{"compound": "RuRh2In3", "space_group": "I4/mmm", "system": "I4/mmm order with 56% unlike pairs", "method": "DFT-r2SCAN", "mass density [g cm⁻³]": 10.94, "average nearest-neighbor distance ⟨d_NN⟩ [Å]": 2.766, "a-axis lattice constant [Å]": 4.527, "c lattice constant [Å]": 19.29}